Computed values

Pd8Cu (I4/mmm) was studied in PBEsol, where its near-Fermi-level density of states (DOS, window half-width ≈ 0.2 eV) equals 1.642 states/eV per atom, its Hill-averaged shear modulus GH equals 61.71 GPa, its Hill-averaged Young's modulus equals 167.9 GPa, its second-order elastic constant C11 equals 302.1 GPa, its second-order elastic constant C12 equals 122.5 GPa and its second-order elastic constant C13 equals 177.7 GPa. Within rMS-RPBEl, neutral interstitial Zr in cubic Zr4Bi3 (I-43d) (calculated in a cell of 28 atoms) is found to have a near-Fermi-level density of states (DOS, window half-width ≈ 0.4 eV) of 0.699 states/eV per atom.